Simulation summary

Cs2InP in Amm2 was studied in r2SCAN+rVV10, where its average QTAIM atomic volume of Cs equals 41.8 Å³, its average QTAIM atomic volume of In equals 38.8 Å³ and its average QTAIM atomic volume of P equals 40.0 Å³.
Within r2SCAN meta-GGA, Zn₂AlCr₃S₈ in R3̄m is found to have a magnetic moment of 0.00 Bohr magnetons per atom.
Bi3In5O12 in Ia-3d was studied in r2SCAN meta-GGA, where its electron effective mass m* equals 2.30 m₀.
Within r2SCAN+rVV10, Rb₂PdBr₄ in P4/mmm is found to have a formation energy per atom of -1.33 eV atom⁻¹.
HfTiC₂ in P4/mmm was studied in r2SCAN meta-GGA (remark: metallic, and in good metals electrons carry most of the heat), where its B/G ratio equals 1.30, its speed of longitudinal sound waves equals 7.41 km s⁻¹, its transverse elastic wave velocity vt equals 4.57 km s⁻¹, its average sound velocity equals 5.04 km s⁻¹, its θD equals 667 K and its amorphous limit of the lattice thermal conductivity equals 1.8 W/m-K.
HfZrGa₂ in Amm2 was studied in r2SCAN meta-GGA, where its λ_dip (reflectance) equals 480 nm and its dip reflectivity R_dip equals 38 %.
NiRuF₅ in C2/c was studied in r2SCAN+U shifted to the HSE06 gap, where its static refractive index n(0) equals 1.64, its electronic contribution to the dielectric constant equals 2.67, its refractive index at 589 nm equals 1.67, its birefringence in the long-wavelength limit equals 0.015, its Δn(589 nm) equals 0.030 and its direct absorption onset at α = 1 μm⁻¹ equals 3.39 eV.
Within r2SCAN meta-GGA, Mg₅Rh₆Sn in Cmmm is found to have a hyperbolic bandwidth of 0.00 eV and an average interband dielectric loss factor ε″ over the 800–2500 nm band of 20.
Pt8SiB2 in C2/m was studied in r2SCAN meta-GGA, where its electronic DOS at the Fermi energy equals 0.34 per eV per atom.
Within r2SCAN+U+rVV10 shifted to the HSE06 gap, Fe₂PdCl₈ in C2/m is found to have a direct absorption onset at α = 1 μm⁻¹ of 3.20 eV, a calculated absorption onset relative to the band gap of 0.33 eV, a direct absorption onset at α = 10 μm⁻¹ of 3.58 eV, a direct optical absorption coefficient α at λ = 589 nm of 0.00 per μm and a limiting efficiency of a 0.5-micrometre-thick solar cell based on the direct absorption spectrum of 3.7 %.
Within r2SCAN meta-GGA, Zr5TaSi4 in P4/m is found to have an imaginary part of the interband dielectric function at 3 eV of 14 and an imaginary part of the interband dielectric function at 5 eV of 11.
FeCoB in Pnma was studied in r2SCAN meta-GGA, where its magnetisation μ0M equals 1.52 T and its spin polarization at the Fermi level equals -36 %.
Within r2SCAN meta-GGA, MgFePd2 in P4/mmm is found to have an EFG tensor eigenvalue Vzz for Mg of -0.55 ×10²¹ V/m², a Mg-site field-gradient asymmetry parameter of 0.00, a size of the Mg NMR quadrupolar coupling CQ of 2.65 MHz, a highest NQR transition frequency for Mg of 0.795 MHz, an EFG tensor eigenvalue Vzz for Fe of -1.72 ×10²¹ V/m² and a Fe-site field-gradient asymmetry parameter of 0.00.
Within r2SCAN shifted to the HSE06 gap, Cs₃SrPu₂O₉ in Cm is found to have a static refractive index n(0) of 2.12, an electronic contribution to the dielectric constant of 4.51, a refractive index at 589 nm of 2.25, a birefringence in the long-wavelength limit of 0.106, a Δn(589 nm) of 0.156 and a direct absorption onset at α = 1 μm⁻¹ of 2.40 eV.
PdPt5As in P4/mmm was studied in r2SCAN meta-GGA, where its reflectance (λ = 450 nm) equals 57 %, its reflectance (λ = 550 nm) equals 62 %, its reflectance (λ = 633 nm) equals 62 % and its reflectance (λ = 650 nm) equals 63 %.
Within r2SCAN+rVV10, GdIBr in Pm is found to have a formation energy per atom of -1.70 eV atom⁻¹.
Within r2SCAN meta-GGA, LaY₃S₆ in P2₁/m is found to have an electron effective mass for density of states calculations of 0.83 m₀, a NC (300 K) of 1.9e+19 per cm³, a ΔE to next CB of 0.58 eV, a hole mass of 0.71 m₀, a m*_DOS,h of 0.87 m₀ and a VB effective density of states at 300 K of 2e+19 per cm³.
Ba₂Pd₆BiTe in C2/m was studied in r2SCAN+rVV10, where its average QTAIM atomic volume of Ba equals 27.1 Å³, its average QTAIM atomic volume of Pd equals 22.0 Å³, its average QTAIM atomic volume of Bi equals 27.6 Å³ and its average QTAIM atomic volume of Te equals 26.7 Å³.
LuMnSi in Pnma was studied in r2SCAN meta-GGA, where its modulus of rigidity equals 67.3 GPa, its Young's modulus E equals 162 GPa, its Poisson coefficient equals 0.21, its crystal density equals 8.00 g cm⁻³, its modulus of hydrostatic compression equals 91.1 GPa and its universal anisotropy equals 0.41.
EuGa₂(SeO₃)₄ in P2/m was studied in r2SCAN meta-GGA, where its hull distance equals 15 meV atom⁻¹, its cohesive energy equals 4.20 eV atom⁻¹ and its crystal density equals 5.01 g cm⁻³.
Within r2SCAN meta-GGA, FeRh₄CuGa₂ in P4/mmm is found to have a volume dependence of the magnetic moment, ∂ln m/∂ln V of 0.43 and a modulus of hydrostatic compression of 217 GPa.
Within r2SCAN meta-GGA, DyPdTl in P6̄2m is found to have an average QTAIM atomic volume of Dy of 17.2 Å³, an average QTAIM atomic volume of Pd of 23.1 Å³ and an average QTAIM atomic volume of Tl of 25.4 Å³.
Within r2SCAN meta-GGA, FeNi₃ in C2/m is found to have a Fermi-level DOS projected onto Fe 3d orbitals (per eV per Fe atom) of 0.66 and a Fermi-level DOS projected onto Ni 3d orbitals (per eV per Ni atom) of 0.91.
Gd2WO6 in P2/c was studied in HSE06 hybrid DFT, where its calculated minimum direct energy gap equals 4.78 eV and its bandgap calculated with spin–orbit coupling (SOC) equals 4.68 eV.